{"formula": "monoclinic AuBS2", "sg": "P21, no. 4", "xc": "r²SCAN", "reciprocal of the direction-averaged inverse hole effective mass [m_0]": 0.674, "isotropic shear modulus μ (Hill approximation) [GPa]": 31.95, "Hill-averaged Young's modulus [GPa]": 80.27, "Poisson's ratio (Voigt–Reuss–Hill average)": 0.256, "polycrystalline P-wave velocity [km s⁻¹]": 3.958, "shear sound speed (polycrystalline) [km s⁻¹]": 2.266}